Simulation summary

We ran transition-state theory on r2SCAN+rVV10 on the etch step (*N)2(*NH)SiF + HF(g) + HF(g) → (*N)2SiF2···*NH2 + HF(g) (HF adding across the Si-N back bond (to *NH), with a second HF as the proton's relay) on β-Si3N4(0001) surface with 6.0 F atoms and 6.0 NH groups per nm² (simulation box with 1.50 nm² in-plane area) (remark: this method missed its lab check on barriers; a lower path may exist) and found that its log10 of the rate constant in s⁻¹ for passage from the adsorbed state through the TS at 25 °C is -4.7, its log10 of the rate constant in s⁻¹ for passage from the adsorbed state through the TS at 250 °C is 1.6 and its log10 of the rate constant in s⁻¹ for passage from the adsorbed state through the TS at 600 °C is 4.8.